At the DFT-r2SCAN level, Sc3P2 (#62) (r2SCAN structure, axes b < a < c) shows an areal ballistic conductance for transport normal to the (111) plane of 0.319 ×10¹⁵ S/m².
According to DFT-r2SCAN, PdBaAs2 (#63) (r2SCAN structure, axes c < a < b) has an areal ballistic conductance for transport normal to the (111) plane of 0.384 ×10¹⁵ S/m².
According to r²SCAN + SOC, Pd4Nb5P4 (#87) (r2SCAN structure) has an areal ballistic conductance for transport normal to the (001) plane of 0.330 ×10¹⁵ S/m², an areal ballistic conductance for transport normal to the (100) plane of 0.312 ×10¹⁵ S/m², an areal ballistic conductance for transport normal to the (110) plane of 0.313 ×10¹⁵ S/m², an areal ballistic conductance for transport normal to the (101) plane of 0.327 ×10¹⁵ S/m² and an areal ballistic conductance for transport normal to the (111) plane of 0.323 ×10¹⁵ S/m².
At the r²SCAN + SOC level, Nb5B6 (#65) (r2SCAN structure, axes a < c < b) shows an areal ballistic conductance for transport normal to the (111) plane of 0.581 ×10¹⁵ S/m².
At the r²SCAN + SOC level, Cu4CsS3 (#123) (r2SCAN structure) shows an areal ballistic conductance for transport normal to the (001) plane of 0.0593 ×10¹⁵ S/m², an areal ballistic conductance for transport normal to the (100) plane of 0.306 ×10¹⁵ S/m², an areal ballistic conductance for transport normal to the (110) plane of 0.283 ×10¹⁵ S/m², an areal ballistic conductance for transport normal to the (101) plane of 0.286 ×10¹⁵ S/m² and an areal ballistic conductance for transport normal to the (111) plane of 0.274 ×10¹⁵ S/m².
At the LAK level, Ti3O (#149) (r2SCAN structure) shows an areal ballistic conductance for transport normal to the (0001) plane of 0.246 ×10¹⁵ S/m², an areal ballistic conductance for transport normal to the (10-10) plane of 0.180 ×10¹⁵ S/m², an areal ballistic conductance for transport normal to the (11-20) plane of 0.184 ×10¹⁵ S/m² and an areal ballistic conductance for transport normal to the (10-11) plane of 0.195 ×10¹⁵ S/m².
According to DFT-PBEsol, Cd2Sr (#74) (r2SCAN structure, axes a < b < c) has an areal ballistic conductance for transport normal to the (111) plane of 0.390 ×10¹⁵ S/m².
According to DFT-r2SCAN, In3Co (#136) (r2SCAN structure) has an areal ballistic conductance for transport normal to the (001) plane of 0.200 ×10¹⁵ S/m², an areal ballistic conductance for transport normal to the (100) plane of 0.176 ×10¹⁵ S/m², an areal ballistic conductance for transport normal to the (110) plane of 0.167 ×10¹⁵ S/m², an areal ballistic conductance for transport normal to the (101) plane of 0.181 ×10¹⁵ S/m² and an areal ballistic conductance for transport normal to the (111) plane of 0.179 ×10¹⁵ S/m².
At the DFT-r2SCAN level, MgIn (P4/mmm) (remark: not checked against measurements) shows an areal ballistic conductance for transport normal to the (001) plane of 0.850 ×10¹⁵ S/m², an areal ballistic conductance for transport normal to the (100) plane of 0.905 ×10¹⁵ S/m², an areal ballistic conductance for transport normal to the (110) plane of 0.992 ×10¹⁵ S/m², an areal ballistic conductance for transport normal to the (101) plane of 0.893 ×10¹⁵ S/m², an areal ballistic conductance for transport normal to the (111) plane of 0.981 ×10¹⁵ S/m² and a ballistic conductance per area, mean over all planes of 0.930 ×10¹⁵ S/m².
At the DFT-r2SCAN level, TlPt5Si (#123) (r2SCAN structure) shows an areal ballistic conductance for transport normal to the (001) plane of 0.443 ×10¹⁵ S/m², an areal ballistic conductance for transport normal to the (100) plane of 0.552 ×10¹⁵ S/m², an areal ballistic conductance for transport normal to the (110) plane of 0.548 ×10¹⁵ S/m², an areal ballistic conductance for transport normal to the (101) plane of 0.540 ×10¹⁵ S/m² and an areal ballistic conductance for transport normal to the (111) plane of 0.550 ×10¹⁵ S/m².
According to DFT-r2SCAN, Ga8CoY2 (#123) (r2SCAN structure) has an areal ballistic conductance for transport normal to the (001) plane of 0.315 ×10¹⁵ S/m², an areal ballistic conductance for transport normal to the (100) plane of 0.586 ×10¹⁵ S/m², an areal ballistic conductance for transport normal to the (110) plane of 0.616 ×10¹⁵ S/m², an areal ballistic conductance for transport normal to the (101) plane of 0.566 ×10¹⁵ S/m² and an areal ballistic conductance for transport normal to the (111) plane of 0.600 ×10¹⁵ S/m².
At the DFT-HSE06 level, L10 HgPt (r2SCAN structure) shows an areal ballistic conductance for transport normal to the (001) plane of 0.808 ×10¹⁵ S/m², an areal ballistic conductance for transport normal to the (100) plane of 0.587 ×10¹⁵ S/m², an areal ballistic conductance for transport normal to the (110) plane of 0.501 ×10¹⁵ S/m², an areal ballistic conductance for transport normal to the (101) plane of 0.600 ×10¹⁵ S/m² and an areal ballistic conductance for transport normal to the (111) plane of 0.577 ×10¹⁵ S/m².
At the DFT-r2SCAN level, Heusler InPd2Sc (#225) (r2SCAN structure) (remark: the lattice has imaginary phonons at 295 K in one or more functionals) shows an areal ballistic conductance for transport normal to the (001) plane of 0.693 ×10¹⁵ S/m², an areal ballistic conductance for transport normal to the (110) plane of 0.754 ×10¹⁵ S/m² and an areal ballistic conductance for transport normal to the (111) plane of 0.802 ×10¹⁵ S/m².
According to r²SCAN + SOC, Ni2LaSi (#166) (r2SCAN structure) has an areal ballistic conductance for transport normal to the (0001) plane of 0.367 ×10¹⁵ S/m², an areal ballistic conductance for transport normal to the (10-10) plane of 0.734 ×10¹⁵ S/m², an areal ballistic conductance for transport normal to the (11-20) plane of 0.717 ×10¹⁵ S/m² and an areal ballistic conductance for transport normal to the (10-11) plane of 0.732 ×10¹⁵ S/m².
At the r²SCAN + SOC level, Mg2Ir5BeB2 (P4/mbm) (r2SCAN structure) shows an areal ballistic conductance for transport normal to the (001) plane of 0.855 ×10¹⁵ S/m², an areal ballistic conductance for transport normal to the (100) plane of 0.335 ×10¹⁵ S/m², an areal ballistic conductance for transport normal to the (110) plane of 0.319 ×10¹⁵ S/m², an areal ballistic conductance for transport normal to the (101) plane of 0.818 ×10¹⁵ S/m² and an areal ballistic conductance for transport normal to the (111) plane of 0.787 ×10¹⁵ S/m².
According to r²SCAN + SOC, LuB2C (#55) (r2SCAN structure, axes c < a < b) has an areal ballistic conductance for transport normal to the (111) plane of 0.455 ×10¹⁵ S/m².